First-principles data

Hf2TiN (Amm2) by DFT (r2SCAN) => density 10.81 g/cm³, energy above competing phases 28 meV/atom, cohesive energy 6.61 eV/atom, states at Fermi level 0.43 per eV per atom